{"compound": "CsBe3CoF9", "space_group": "P-6c2, #188", "method": "PBE+U", "net magnetic moment μ [μB/atom]": 0.2}
{"compound": "La3NbO7", "space_group": "Cmcm", "system": "-3.6% biaxial strain in the (001) plane", "method": "PBEsol", "E_strain [meV atom⁻¹]": 32.49, "direction-averaged in-plane stress σ_ip (positive for tension) [GPa]": -10.19}
{"compound": "TiGeO4", "space_group": "Cmmm, #65", "system": "under biaxial strain of -0.8% in the (001) plane", "method": "rigid-ion Morse (force field)", "E_strain [meV atom⁻¹]": 1.882, "direction-averaged in-plane stress σ_ip (positive for tension) [GPa]": -3.844}
{"compound": "Ti4H5", "space_group": "P-42m", "system": "-1.5% biaxial strain in the (001) plane", "method": "PBE", "cell parameter a [Å]": 4.177, "c [Å]": 4.635, "density [g/cm³]": 4.035, "average nearest-neighbor distance ⟨d_NN⟩ [Å]": 1.877, "shortest Ti nearest-neighbour distance [Å]": 1.868, "maximum distance from Ti to its first-shell neighbors [Å]": 1.914}
{"compound": "cubic SrF2", "space_group": "Fm-3m, #225", "system": "under biaxial strain of +0.5% in the (001) plane", "method": "PBE", "density [g/cm³]": 4.145, "average nearest-neighbor distance ⟨d_NN⟩ [Å]": 2.538, "shortest F nearest-neighbour distance [Å]": 2.538, "maximum distance from F to its first-shell neighbors [Å]": 2.538, "out-of-plane strain normal to (001) [%]": -0.334, "experimental value": "unstrained SrF2 (cubic, Fm-3m): density 4.277 g/cm³ (single crystal, 300 K)"}
{"compound": "ZnSnPAs", "space_group": "I2_12_12_1, #24", "system": "under biaxial strain of -3% in the (001) plane", "method": "MACE-MPA-0 (machine-learned potential)", "mean atomic volume [Å3/atom]": 24}
{"compound": "lonsdaleite Si", "system": "-1% axial strain in the [1-100] direction", "method": "modified Tersoff (force field)", "E_strain [meV atom⁻¹]": 1.085, "uniaxial tensile stress (negative in compression) [GPa]": -1.729}
{"compound": "In2GaAlN4", "space_group": "Cm, #8", "method": "PET-MAD-S 1.6 (machine-learned potential)", "lowest zone-center optical phonon frequency (negative if imaginary) [cm-1]": 108.7}
{"compound": "SnPbZrHfO6", "space_group": "Imm2, #44", "method": "PBEsol", "E_form [eV atom⁻¹]": -2.6}
{"compound": "Sc3BN4", "space_group": "Amm2, #38", "method": "mBJ", "theoretical lowest direct bandgap [eV]": 1.289}
{"compound": "HfSe2", "space_group": "Pa-3, #205", "method": "PET-OMAD-S+D3(BJ) (machine-learned potential)", "bulk elastic modulus [GPa]": 94}
{"compound": "Fe3CoMn3", "space_group": "Cm", "system": "-1% biaxial strain in the (100) plane", "method": "PBEsol", "remark": "doubtful", "cell parameter a [Å]": 7.726, "unit cell dimension b [Å]": 3.401, "c [Å]": 5.340, "density [g/cm³]": 9.341, "average nearest-neighbor distance ⟨d_NN⟩ [Å]": 2.381, "shortest Mn nearest-neighbour distance [Å]": 2.372}
{"compound": "PbGeO2", "space_group": "C2/m", "system": "at 3 GPa", "method": "HSE06@PBE", "theoretical lowest direct bandgap [eV]": 2.308}
{"compound": "β-Si3N4", "space_group": "P63/m", "system": "+2% uniaxial strain along [11-20]", "method": "GFN1-xTB (tight binding)", "E_strain [meV atom⁻¹]": 3.290, "uniaxial tensile stress (negative in compression) [GPa]": 4.702}
{"compound": "hexagonal Laves phase TaCr2", "system": "under 5 GPa", "method": "PBE", "density of electronic states g(E) within roughly 0.4 eV on either side of the Fermi level [states/eV per atom]": 0.938}
{"compound": "InSbTe3", "space_group": "R3m", "system": "-1% uniaxial strain along [11-20]", "method": "PBE+D3(BJ)", "cell parameter a [Å]": 4.273, "c [Å]": 29.30, "density [g/cm³]": 6.702, "average nearest-neighbor distance ⟨d_NN⟩ [Å]": 2.978, "shortest In nearest-neighbour distance [Å]": 2.906, "maximum distance from In to its first-shell neighbors [Å]": 3.120}